Simulation summary

r²SCAN+D3(BJ) run on triclinic H2InCl5 (P1) finished: hole mass (harmonic mean over directions) = 1.816 m_e